First-principles data

When baddeleyite-type TiO2 with 4 Zr for Ti in 8 formula units (SQS, no configurational averaging, zero stress, space group: P1) is calculated with r2SCAN+rVV10 (remark: not checked against measurements; functionals give different forms of the baddeleyite-type cell; the baddeleyite-type cell's phonons weren't tested), the shortest lattice parameter is 4.910 Å, the middle lattice parameter is 4.997 Å, the max(a, b, c) is 5.371 Å, the volume per formula unit is 32.79 Å^3 and the maximum atomic displacement from ideal positions is 0.52 Å.

We ran r2SCAN+rVV10 on lutetium-doped TiO2 anatase (2 Lu in place of titanium and 1 vacant oxygen site in 16 formula units) (energetically preferred among sampled configurations, mechanically free, P1 structure) (remark: not checked against measurements) and found that its shortest lattice parameter is 3.798 Å, its middle lattice parameter is 3.799 Å, its max(a, b, c) is 9.832 Å, its volume per formula unit is 35.46 Å^3 and its maximum atomic displacement from ideal positions is 0.49 Å.

When the anatase polymorph of TiO2 doped substitutionally with 2 Al (for Ti) and interstitially with 2 Li per 8 formula units (lowest-energy configuration found, relaxed to zero stress, space group P-4m2) is calculated with r2SCAN+rVV10 (remark: not checked against measurements), the shortest lattice parameter is 3.783 Å, the middle lattice parameter is 3.783 Å, the max(a, b, c) is 9.324 Å, the volume per formula unit is 33.36 Å^3 and the maximum atomic displacement from ideal positions is 0.09 Å.

We ran r2SCAN+rVV10 on brookite TiO2:In (2 In_Ti + 1 V_O per 8 f.u.) (lowest-energy configuration found, relaxed to zero stress, space group P-1) (remark: not checked against measurements; the brookite cell's phonons weren't tested) and found that its shortest lattice parameter is 5.437 Å, its middle lattice parameter is 5.725 Å, its max(a, b, c) is 9.599 Å, its volume per formula unit is 37.14 Å^3 and its maximum atomic displacement from ideal positions is 1.22 Å.